First-principles data

When rhombohedral NiCoSi4 [R-3m, rhombohedral] is calculated with DFT-PBEsol, the lattice constant a is 3.769 Å and the lattice constant c is 18.50 Å. We ran r²SCAN+rVV10 on the (11-20) surface of rhombohedral Zn2HgCd2S5 [R3m, rhombohedral] (6.0 Å thick) (remark: doubtful: it includes the strain energy of another functional's geometry) and found that its surface energy is 0.52 J/m². We ran MACE-MPA-0 (machine-learned potential) on AlB2N2P [Imm2] and found that its volume is 9.3 Å³ per atom. We ran optB88-vdW on the (001) surface of Fe2CoPd [Cmcm] (4.0 Å film) and found that its net magnetic moment is 2.02 μB per atom. When the (100) surface of tetragonal NiCoFe [I4mm, tetragonal] (4.9 Å thick) is calculated with DFT (LDA), the density of states within about 0.2 eV of the Fermi level is 1.273 states/eV per atom, the spin polarisation near the Fermi level is -71.53 % and the largest spin moment on one atom is 2.892 μB. When monoclinic SnGe2O6 [C2, monoclinic] is calculated with rigid-ion Morse (force field), the shear modulus (Hill average) is 13.48 GPa, the Young's modulus (Hill average) is 27.25 GPa, the highest zone-centre vibration of the computed cell is 1010 cm⁻¹, the Poisson's ratio (Hill average) is 0.011, the longitudinal speed of sound in a polycrystal is 2.731 km/s and the transverse speed of sound in a polycrystal is 1.920 km/s. When the (100) surface of B19 IrW (8.9 Å thick) is calculated with DFT (r2SCAN), the mean distance to the nearest neighbour is 2.632 Å, the distance between the film's outermost nuclei is 6.629 Å and the shortest distance between two atoms is 2.623 Å. When the (110) surface of cubic rubidium selenide (11.5 Å thick) is calculated with PBE0@PBE, the ionization potential is 4.39 eV. We ran DFT (r2SCAN) on a Va_O[0] center (next to 1 Nb and 2 V) in monoclinic VNbO5 [Cm, monoclinic] (supercell size: 28 atoms) and found that its mean outward shift of the defect site's first shell of neighbours is -0.025 Å and its largest shift of a host atom is 2.552 Å. When tetragonal Al4PSbAs2 [I-4, tetragonal] is calculated with DFT-PBEsol, the hole mass (harmonic mean over directions) is 0.245 m_e, the shear modulus (Hill average) is 37.47 GPa, the Young's modulus (Hill average) is 95.36 GPa, the highest zone-centre vibration of the computed cell is 390.2 cm⁻¹, the energy of mixing from Al4PAs3 and Al4PSb3 in the I-42m structure is 17.81 meV/atom and the Poisson's ratio (Hill average) is 0.273. We ran DFT-PBEsol on cubic Pb4Se3S [Pm-3m, cubic] and found that its bulk modulus is 52 GPa. When cubic cerium(IV) oxide is calculated with TPSS, the computed widest gap near the Fermi level is 1.960 eV and the computed gap between filled and empty levels is 1.960 eV. As measured, it has a band gap of 3.2 eV (bulk). We ran PBE0@PBE on Cd3HgTe4 [P-43m] and found that its computed widest gap near the Fermi level is 1.848 eV and its computed gap between filled and empty levels is 1.848 eV. As measured, Cd0.75Hg0.25Te (alloy, F-43m) has an optical gap of 1.15 eV (film, electrodeposited as x = 0.72, annealed at 300 C with Hg loss, optical absorption). When the (001) surface of theta-Al2O3 [C2/m] (16.5 Å film) is calculated with DFT-PBE, the surface energy is 1.42 J/m². As measured, Al2O3 (phase not stated) has a mean surface energy of 0.905 J/m² (polycrystal). We ran MACE-MPA-0 (machine-learned potential) on NaCu4SO3 [P3m1] and found that its formation energy is -0.53 eV per atom. When a Li_i[0] center in orthorhombic SiGe [Cmc21, orthorhombic] (+2.4% biaxial strain in the (10-10) plane, 32-atom supercell) is calculated with DFT-PBEsol, the largest shift of a host atom is 0.065 Å. When the (100) surface of orthorhombic germanium diselenide [Fdd2, orthorhombic] (6.9 Å thick) is calculated with HSE06@PBE, the computed band gap is 1.75 eV. Experimentally, bulk GeSe2 (amorphous) has an optical gap of 2.2 eV (optical absorption). When the (0001) surface of ilmenite-type magnesium metastannate (4.6 Å thick) is calculated with DFT-PBE, the ionization potential is 5.48 eV. When monoclinic Ge5SSeTe3 [Cm, monoclinic] is calculated with DFT-PBE (remark: doubtful), the hole mass (harmonic mean over directions) is 0.256 m_e. When a Ge_Pb center in cubic PbSn3Se4 [Pm-3m, cubic] (site fraction 1/4) is calculated with DFT (r2SCAN), the lattice constant a is 6.015 Å and the change in volume per atom is -1.710 %. We ran HSE06@PBE on a slab cut parallel to the (001) plane of lead sulphide (~12 Å thick, outermost Pb replaced by Sn) and found that its electron affinity is 3.35 eV. When the (110) surface of SC16 gallium(III) arsenide [Pa-3, cubic] (12.2 Å thick) is calculated with DFT (r2SCAN) (remark: doubtful: it includes the strain energy of another functional's geometry), the surface energy is 0.75 J/m². In experiments on GaAs (F-43m), the surface energy is 0.87 J/m² ((110) face, fracture energy, fracture experiments). When the (010) surface of orthorhombic NiCoGeSi [Pmc21, orthorhombic] (5.8 Å thick) is calculated with DFT-PBE, the density of states within about 0.2 eV of the Fermi level is 0.504 states/eV per atom. When the (0001) surface of 4H diamond (carbon) (H-terminated 16.5 Å slab) is calculated with DFT-PBEsol, the computed band gap is 2.48 eV. In experiments on bulk C (diamond, Fd-3m), the band gap is 5.5 eV (bulk). When a Cl_C center in rhombohedral ZrHfC2 [R-3m, rhombohedral] (site fraction 1/32) is calculated with DFT (r2SCAN) (remark: doubtful), the substitution energy is 0.44 eV. When an In_Ti center in rock salt titanium mononitride [Fm-3m, cubic] (site fraction 1/16) is calculated with DFT (r2SCAN) (remark: doubtful: it includes the strain energy of another functional's geometry), the substitution energy is 5.75 eV. We ran DFT-PBE on hexagonal Al7Mg [P-6m2, hexagonal] and found that its bulk modulus is 67 GPa. We ran SCAN on orthorhombic SnIn4Au4Sb3 [Amm2, orthorhombic] (remark: doubtful: it includes the strain energy of another functional's geometry) and found that its energy of mixing from AuInSn and AuInSb in the Amm2 structure is 5.074 meV/atom. We ran DFT (r2SCAN) on the (100) surface of HfPtGe2 [Pmn21] (7.7 Å film) and found that its density of states within about 0.2 eV of the Fermi level is 0.585 states/eV per atom. When the (100) surface of monoclinic Al2YN3 [P21/m, monoclinic] (5.6 Å thick) is calculated with r²SCAN+SOC, the work function is 2.92 eV. When orthorhombic Hg2Y2Cs2Se5S [Amm2, orthorhombic] is calculated with vdW-DF-cx, the formation energy is -1.47 eV per atom. When a Co_Ta[0] center in tetragonal cobalt tantalate [P42/mnm, tetragonal] (36-atom supercell, referenced to the pure elements) is calculated with DFT-PBEsol, the formation energy is 7.24 eV.